ScAgH₄Cr₂O₁₀ in P1̄, no. 2, neutral interstitial H (Hᵢ), 36-atom cell, from the pure elements / DFT (PBEsol) / formation energy: -0.35 eV